Calculated properties

Task: estimate the DFT-PBEsol result for MgGaAlSe₂Te₂ [C2, no. 5].
Answer: formation enthalpy -0.7 eV/atom

Q: What does B1WC give for the neutral Vac(O) defect (next to 2 Si) in HfSnSi₂O₈ [Cmmm, no. 65] (24 atoms per supercell)?
A: The calculated width of the largest electronic gap close to E_F is 1.545 eV and the calculated energy gap between occupied and unoccupied states is 1.362 eV.

Task: estimate the DFT-r2SCAN result for Pt₅S₅Se₃Te₂ [P3m1, no. 156].
Answer: N(E) within ~0.4 eV of E_F 0.252 states/eV per atom

Q: What does DFT-r2SCAN give for the neutral Cdᵢ defect in KAg₃CdC₆N₆ [P312, no. 149] (34 atoms per supercell, pure elements as reference) (remark: doubtful: it relaxed to a cell whose proportions differ from the given one's by over 8%)?
A: The defect formation enthalpy ΔH_f is 0.9 eV.

Task: estimate the MACE-MPA-0 (machine-learned potential) result for the Si(In) defect in Mg₂TiRh₄In [P4/mmm, no. 123] (1 out of 4).
Answer: substitutional energy -0.8 eV

Task: estimate the DFT-HSE06 result for AgPdZnSi₂ [C2, no. 5].
Answer: calculated band gap 0.0 eV

Q: What does DFT-r2SCAN give for the Nb₂BAs(11-20) surface [P6₃/mmc, no. 194] (5.0 Å thick film)?
A: The N(E) within ~0.2 eV of E_F is 0.398 states/eV per atom.

Task: estimate the B1WC result for Zn₈S₆TeSe [Pm, no. 6] (remark: doubtful: it includes the strain energy of another functional's geometry).
Answer: energy relative to the composition-weighted average of Zn₄S₃Te and Zn₄S₃Se in their R3m forms 1.393 meV/atom

Q: What does DFT-r2SCAN give for the MgNi₂Si₂(100) surface [I4/mmm, no. 139] (5.7 Å thick film)?
A: The WF is 4.5 eV.

Task: estimate the WC result for LuHOSe [P2₁/m, no. 11].
Answer: calculated lowest direct band-gap energy E_dir 2.685 eV

Q: What does DFT-PBEsol give for a neutral Zn interstitial in Mg3Y3AgCuZn [P-6] (27-atom cell, from the pure elements) (remark: doubtful: a label or description may not fit the structure that was computed)?
A: The defect formation enthalpy ΔH_f is 0.7 eV.

Q: What does r²SCAN+rVV10 give for the YNiSn(10-10) surface [P-62m, no. 189] (12.5 Å thick film)?
A: The WF is 3.4 eV.

Q: What does RS-DDH give for Sr₂Ti₃O₈ [C2/m, no. 12]?
A: The calculated width of the largest electronic gap close to E_F is 5.089 eV and the calculated energy gap between occupied and unoccupied states is 5.089 eV.

Q: What does DFT (LDA) give for a neutral V-on-Hf antisite in HfV3Ga2N2 [P3m1] (32-atom cell)?
A: The N(E) within ~0.4 eV of E_F is 0.715 states/eV per atom.

Task: estimate the DFT-HSE06 result for the Cs₂AgNbS₄(010) surface [Fddd, no. 70] (14.1 Å thick film).
Answer: ionization potential 5.2 eV

Q: What does r²SCAN+rVV10+SOC give for the Bi(Sb) defect (10-fold site) in Ni₅Sb₂ [P-1, no. 2] (1 out of 8) (remark: doubtful: it includes the strain energy of another functional's geometry)?
A: The substitutional energy is 1.3 eV.